Computed values

## amorphous InGaZnO4 (cooled at 270 K/ps), O atom (bonded to 1 Ga and 2 Zn; 3.48 Å from the defect) at interstitial H (charge -1; as a hydroxyl; nearest metals Zn at 2.4 Å, Zn at 2.5 Å, In at 2.7 Å, In at 2.8 Å and Ga at 3.2 Å)
HSE06 on r2SCAN geometries results
remark: such values missed their lab check; a learned potential made the glass; metals trap two of the electrons, and in HSE06 such forms are almost never as stable as charge +1
C_Q(¹⁷O): 4.91 MHz